Simulation summary

ωB97M-V//r²SCAN+rVV10 gives the reaction CH3* → CH3(g) (desorption of a radical) at a surface C atom at a step's edge on otherwise H-covered 4H-SiC(0001) with bilayer steps (a neighbouring C bears H, 2.62 nm² cell) (remark: not checked against measurements) an energy cost of desorption of 3.66 eV.
RPBE//r²SCAN+rVV10 predicts that the reaction H* → H(g) (desorption of a radical) at a surface Ga atom on otherwise clean GaAs(001)-c(4×4)α (a neighbouring As bears nothing, the dimer is the middle one of its block, 1.28 nm² cell) (remark: not checked against measurements) has an energy cost of desorption of 2.05 eV.